Computed values

compound & symmetry & case & theory & remark & result \\
\hline
(100)-oriented Mg$_4$ScSe$_5$ surface & I4/mmm & 5.8-Å-thick slab & GGA-PBEsol & doubtful & average DOS within approximately ±0.2 eV of the Fermi level 0.386 states/eV per atom \\
CsRbCuAuCl$_6$ & I$\bar{4}$m2 & - & TASK & - & hole effective mass m$_h$* harmonically averaged over directions 0.458 m_0 \\
(101)-oriented Nb$_5$Ga$_3$ surface & I4/mcm & 11.3-Å-thick slab & GGA-PBEsol & - & average DOS within approximately ±0.2 eV of the Fermi level 0.880 states/eV per atom \\
Zr4Rh4SbAs3 & P-43m & - & r²SCAN & - & electron effective mass 0.35 m_0 \\